Calculated properties

anatase TiO2 (space group #141), pair made of a N substitutional on O and a N substitutional on O, charge -1, spin 1/2, about C1 symmetry, nucleus: Ti with 5 O at 1.92 to 2.00 Å and 1 N at 1.97 Å, 1.97 Å from the atom with the most spin; DD-PBE0 on HSE06 geometries (remark: this charge is never the stable one; the sign means little, as η is near 1); quadrupole coupling eQVzz/h of ⁴⁷Ti: -14.2 MHz
amorphous oxide with a metal composition of In:Ga:Zn = 1:3:2, O atom (bonded to 2 Ga and 1 Zn at 1.82 to 1.98 Å), pristine structure from quench run 8; r2SCAN with semicore states (remark: such values missed their lab check; a learned potential made the glass); quadrupole coupling C_Q of ¹⁷O: 5.41 MHz
surface reaction CH3CH2I(ads) → CH2CH2I(ads) + H(ads) on Cp-covered Rh(111) (1.9 Cp nm⁻²), surface cell area 1.57 nm²; optB88-vdW//rev-vdW-DF2 (remark: the same calculation in rev-vdW-DF2 missed its lab check on clean surfaces' barriers; only an estimate, as no saddle converged; the clean surface's cell may differ in width; further bonds break past the saddle); energy of the transition state less that on the clean surface, both relative to the gas: 0.85 eV
wurtzite GaN, Ca substitutional on Ga, charge 0, spin 1/2, about Cs symmetry, nucleus: Ga with 4 N at 1.93 to 1.96 Å, 1.96 Å from the atom with the most spin, mean of 2 alike; PBEsol on HSE06 geometries (remark: the isotropic part lacks core polarization); isotropic ⁶⁹Ga hyperfine coupling a: -55.3 MHz; axial ⁶⁹Ga hyperfine coupling b (A∥ = a + 2b): 2.33 MHz
clean (001) face of TiSi2 in the C54 structure, Ti atom (bonded to 4 Br, and to 2 Si and 2 Ti of the surface) of intact adsorbed TiBr4, surface concentration Γ = 0.64 nm⁻²; PBEsol ΔSCF on r2SCAN+rVV10 geometries (remark: not checked against measurements; the thin slab distorts; the surface is metastable, as it has a lower form; partly dissociated, with a bond stretched by over 18%; less sure for a transition metal in a compound); core-level Ti 2p3/2 binding-energy shift (relative to Ti bonded to 4 Br in gaseous TiBr4, after adding the adsorbate-free surface's work function): -5.60 eV
amorphous gallium-zinc oxide (1:1 Ga:Zn), O atom (bonded to 1 Ga and 3 Zn at 1.94 to 2.15 Å), pristine structure from quench run 8; r2SCAN with semicore states (remark: such values missed their lab check; a learned potential made the glass); quadrupole coupling C_Q of ¹⁷O: 2.42 MHz
gaseous Mo(NH2)3, name: triamidomolybdenum; binary-encounter-Bethe (BEB) theory on Hartree-Fock orbitals with an ωB97M-V threshold (remark: not checked against measurements); total electron-impact ionization cross section at 10 eV: 0.241 Å²
InN (11-20) surface, otherwise clean, reaction H* + H* → H2(g) (recombinative desorption) at two bonded surface atoms (In-H and N-H), 1.40 nm² surface cell; rev-vdW-DF2//r2SCAN+rVV10 (remark: not checked against measurements); reaction energy (to the separated products): 1.22 eV; reaction energy (to the adsorbed products, before desorption): 1.15 eV; desorption energy of the gaseous product: 0.08 eV
AlN(10-10) slab whose top Al atoms each carry one OH and whose top N atoms each carry one H, recoil ejection of Al(OH) from the surface, 15.55 eV of recoil energy imparted along the outward normal to the entire Al(OH) moiety, attached via 3 Al–N bonds with its Al lying 2.16 Å beneath the topmost atom, 0.93 nm² simulation cell, 0 K, single run; r2SCAN molecular dynamics; rise of the Al(OH) (at 6.57 fs): 0.53 Å; rise of the Al(OH) (at 13.5 fs): 1.04 Å; rise of the Al(OH) (at 21.32 fs): 1.53 Å; rise of the Al(OH) (at 31.78 fs): 2.07 Å; rise of the Al(OH) (at 43.78 fs): 2.55 Å; rise of the Al(OH) (at 58.78 fs): 3.01 Å
MoI4/SiCl4/H2 thermal ALD of MoSi2 on Mo/Si-terminated tetragonal MoSi2(110), doses: 10 Pa for 2 s then 100 Pa for 10 s then 100 Pa for 10 s, with 5 s purges; a mean-field microkinetic model on rev-vdW-DF2 (worse than guessing on published processes) (remark: this model missed its lab check; growth from the precursor alone may be false; self-limited growth, off the film's composition); net Mo growth per cycle (300 °C): 0.79 atoms/nm²; net Si growth per cycle (300 °C): 0.31 atoms/nm²
InGaZnO4 (space group P2/m), Al on Ga's site next to interstitial O, with its cations ordered, net spin 1 μB at charge -1 and 0 μB at charge -2, in a metastable form at charge -2; HISS + one-dimensional multiphonon theory with HSE06 coupling (remark: one charge is never the lowest (negative U); the pair isn't bound at some charges; one vibration describes it poorly; from an extrapolated curve; other routes probably dominate; such values missed their lab check badly, and real capture can be far faster); direct multiphonon capture cross-section at 300 K (hole capture at charge -2): 3.2e-20 cm²
NiSi2 (space group #225), diffusion of interstitial Ga; DFT-r2SCAN; Bader charge of Ga (at the transition state): 0.08 e; magnetic moment of Ga (at the transition state): 0 μB; relaxation volume (at the transition state): 21.6 Å³; shortest Ga-Si distance (at the transition state): 2.28 Å; shortest Ga-Ni distance (at the transition state): 2.36 Å
N_O near the SiO2/GaN polar-face interfaces, 1.3 Å deep in a-SiO2 on Ga-face GaN (0001), interface 1, 1 Ga + 1 Si neighbours; DFT-r2SCAN (remark: one site in one model; includes a wider rearrangement of the stack; not converged with the cell's size; the same calculation in HSE06 missed its lab check); effective correlation energy U (charge +2): -0.76 eV
amorphous oxide with a metal composition of In:Ga:Zn = 2:1:2, O atom (bonded to 2 In and 2 Zn; 3.40 Å from the defect) at an O vacancy holding two H (charge +2; as one H on metal and a hydroxyl; the missing O was bonded to 3 In and 1 Zn; nearest metals Zn at 1.9 Å, In at 2.1 Å, In at 2.2 Å, Ga at 3.7 Å and In at 3.8 Å); LAK on r2SCAN geometries (remark: such values missed their lab check; a learned potential made the glass); quadrupole coupling C_Q of ¹⁷O: 1.09 MHz
bixbyite In2O3 (space group #206), pair made of an In vacancy defect and a F substitutional on O, In site with 6 O ligands, mean bond length 2.19 Å, net spin moment 2 μB when the charge is +2 and 1 μB when it is +1; DD-r2SCAN (remark: the same atoms are lower as another defect; such values missed their lab check); relaxation energy (charge +2, from the geometry of charge +1): 1.07 eV; Huang Rhys factor (charge +2, from the geometry of charge +1): 34; effective phonon energy (charge +2, along the +2/+1 configuration coordinate): 28 meV; relaxation energy (charge +1, from the geometry of charge +2): 1.17 eV; Huang Rhys factor (charge +1, from the geometry of charge +2): 34; effective phonon energy (charge +1, along the +2/+1 configuration coordinate): 31 meV
alpha-CaF2, pair made of an Y substitutional on Ca and an O substitutional on F, charge +1, Cs symmetry, local vibrational mode: the only one; DFT-r2SCAN (remark: may lie within the host's longitudinal optical band); share of the mode's kinetic energy (on the defect's O): 0.26; share of the mode's kinetic energy (on an F 2.68 Å from the defect's O): 0.10; share of the mode's kinetic energy (on an F 2.51 Å from the defect's O): 0.09; share of the mode's kinetic energy (on an F 2.69 Å from the defect's O): 0.09; share of the mode's kinetic energy (on a nearby F, the highest in share of 4 such): 0.08; share of the mode's kinetic energy (on a nearby F, the 2nd highest in share of 4 such): 0.07
free-standing (010) slab of polar orthorhombic (Pca21) Hf0.5Zr0.5O2 with 6 cation layers, polar axis c, Hf and Zr in alternate planes, 2×1 cell, bare, doped with 2 Y for Hf and 1 O vacancy per 53 Å² cell, dopants in the outermost cation layer; PBEsol on r2SCAN+rVV10 geometries (remark: the same calculation in r2SCAN+rVV10 missed its lab check; includes a rearrangement of a face with the dopants in the middle); segregation energy from the film's middle (negative if favorable): 0.063 eV per Y
gaseous Rh(PF3)4, name: tetrakis(trifluorophosphine)rhodium; G0W0@ωB97X-D3(BJ)//ωB97X-D3(BJ) (remark: not checked against measurements); binding energy of occupied level 19 (counted from the highest, with levels of like energy grouped): 38.5 eV; binding energy of occupied level 20 (counted from the highest, with levels of like energy grouped): 40.0 eV
the reaction BOC(CH3)(CHC(CH3)(O))* → acac* + B* on Mo(111), acac: acetylacetonate; optB88-vdW//rev-vdW-DF2 (remark: not checked against measurements); reaction energy (each species adsorbed separately): -0.11 eV
bare InP(111)A(2×2) slab, reaction GaCl3(g) → GaCl2* + Cl* (dissociative adsorption; GaCl2 goes to the P atom and Cl to the In atom) at two bonded surface atoms (bare In and bare P), 1.80 nm² surface cell; transition-state theory on rev-vdW-DF2//r2SCAN+rVV10 (remark: r2SCAN+rVV10 missed its lab check on barriers); log10 of the rate constant of crossing the barrier in s⁻¹ (from the adsorbed state, 400 °C): 11.7; log10 of the rate constant of crossing the barrier in s⁻¹ (from the adsorbed state, 550 °C): 11.8; log10 of the rate constant of crossing the barrier in s⁻¹ (from the adsorbed state, 700 °C): 11.9
rhombohedral Bi2Te3 (space group R-3m), Y on Bi's site; DFT-HSE06; distance from the Y atom to its nearest neighbour, Te (charge 0): 3.09 Å; displacement of the Y atom from the lattice site (charge 0): 0.17 Å
amorphous Ga2O3, Ga atom (bonded to 5 O at 1.91 to 2.14 Å), defect-free, quenched sample 5; r2SCAN with semicore states (remark: such values missed their lab check; a learned potential made the glass); quadrupole coupling C_Q of ⁷¹Ga: 17.2 MHz
single-layer ZrS2 stacked on polar single-layer In2Te3 with the α-In2Se3 structure, 2×2 overlayer on a (√3×√3)R30° polar substrate strained to fit, tetrahedral side up, substrate P↑ (toward ZrS2); rev-vdW-DF2 (remark: not checked against measurements; rough, as the gap is nearly or fully closed); electrostatic potential step (vacuum above minus below): -0.036 V
Ru(acac)2(CO)2* → Ru(CH3C(O)CHC(CH2)O)(acac)(CO)2* + H* on Ru(0001)/C2H5 (4.4 C2H5 per nm²), 1.59 nm² cell, acac: acetylacetonate; r2SCAN+rVV10//rev-vdW-DF2 (remark: the same calculation in rev-vdW-DF2 missed its lab check on clean surfaces' barriers; the layer rearranges into a higher form than its reference, and a lower one may exist; the search may have missed a lower arrangement of the layer; any barrier to entering the layer is left out; the top lies below the separated reactants or products); energy of the transition state relative to the gas-phase reactant: -2.18 eV
amorphous GeS2, reaction S-S + CH3OH → S-OCH3 + H-S of one molecule with one S-S bond, at one 2.06 Å bond picked for a low transition state, with the attacked S bonded to 1 S and 1 Ge, and the leaving S to 1 S and 1 Ge at an angle of 93° to the bond, at the transition state; r2SCAN+rVV10 (remark: a learned potential made the glass; other bonds change too; the highest of 2 saddles; a higher saddle may lie on the way); imaginary wavenumber with the rest of the glass held still: 821 cm-1; distance from the attacked S to the leaving S: 2.92 Å; distance from the attacked S to the molecule's O: 2.93 Å; distance from the molecule's O to the transferred H: 1.29 Å; distance from the leaving S to the transferred H: 1.60 Å
Si3H8(ads) → SiH3SiH2SiH2(ads) + H(ads) on WSi2(112) (tetragonal, Si termination, Cl precoverage 8.0 nm⁻²), surface cell area 1.24 nm²; optB88-vdW//rev-vdW-DF2 (remark: the same calculation in rev-vdW-DF2 missed its lab check on clean surfaces' barriers; the layer has a lower arrangement that the search missed; the surface itself rearranges; counts from the reactant's rearranged layer; the top may be too high, as its layer is in a higher form than the reactant's; may include a further rebuilding of the surface; it binds differently on the clean surface); energy of the transition state less that on the clean surface, both relative to the gas: 0.60 eV
amorphous Ga-Zn oxide (Ga:Zn = 2:1), Zn atom (bonded to 4 O; 2.79 Å from the defect) at interstitial H (charge -1; as a hydroxyl; nearest metals Ga at 2.4 Å, Ga at 2.4 Å, Ga at 2.7 Å, Zn at 2.8 Å and Ga at 3.1 Å); DFT-r2SCAN (remark: such values missed their lab check; a learned potential made the glass; metals trap two of the electrons; includes a lasting rearrangement of the glass); quadrupole coupling C_Q of ⁶⁷Zn: 30.8 MHz; field-gradient asymmetry η: 0.71
TiB2 (space group #191), AlB2-type crystal, [1-100] shear loading on (0001), cell otherwise free to relax; DFT-r2SCAN; distance between the Ti-B neighbours that the load stretches most (at 17.5% shear strain): 2.633 Å; distance between the Ti-B neighbours that the load stretches most (at 21% shear strain): 2.692 Å; distance between the Ti-B neighbours that the load stretches most (at 24.5% shear strain): 2.753 Å; distance between the Ti-B neighbours that the load stretches most (at 28% shear strain): 2.812 Å; distance between the Ti-B neighbours that the load stretches most (at 31.5% shear strain): 2.865 Å; distance between the Ti-B neighbours that the load stretches most (at 35% shear strain): 2.918 Å
α-quartz SiO2, pair made of a Hf substitutional on Si and a B substitutional on Si, energetically preferred configuration in each charge state; DFT-r2SCAN (remark: not checked against measurements); transition level above valence band (0/-1): 1.31 eV; pressure coefficient of the transition level's height above the valence band (0/-1): 11 meV/GPa; pressure coefficient of the transition level's depth below the conduction band (0/-1): 82 meV/GPa
c-Si (Fd-3m) containing 1.5×10²¹ Mn atoms per cm³ on lattice sites (3.12 at.%), regularly spaced neutral dopants, constrained to the pristine r2SCAN cell, no SO coupling; DFT-r2SCAN (remark: not checked against measurements; its carriers are neither clearly free nor bound; the valence band edge is ill-defined); shift on doping of the lowest level into which the valence band edge splits (majority spin): -0.513 eV; spectral weight of the lowest level into which the valence band edge splits (majority spin): 47 %; shift on doping of the second-lowest level into which the valence band edge splits (majority spin): 0.898 eV; spectral weight of the second-lowest level into which the valence band edge splits (majority spin): 43 %
amorphous indium-zinc oxide (1:2 In:Zn), O atom (bonded to 1 In and 3 Zn; 2.92 Å from the defect) at an O vacancy (charge +2; the missing O was bonded to 1 In and 3 Zn; nearest metals Zn at 2.0 Å, Zn at 2.1 Å, Zn at 2.5 Å, In at 2.8 Å and In at 2.9 Å); DFT-r2SCAN (remark: such values missed their lab check; a learned potential made the glass; includes a lasting rearrangement of the glass); quadrupole coupling C_Q of ¹⁷O: 2.30 MHz; field-gradient asymmetry η: 0.88
monoclinic ZrO2 (space group #14), pair made of an O vacancy defect and a Cl substitutional on O, charge state 0, total spin 1/2, O sites with CN = 3 (avg. O–Zr 2.09 Å) and CN = 3 (avg. 2.09 Å), point group ≈ C1; PBEsol on HSE06 geometries; net spin on all the Cl atoms: 0.03 electrons; net spin on all the O atoms: 0.27 electrons; net spin on all the Zr atoms: 0.69 electrons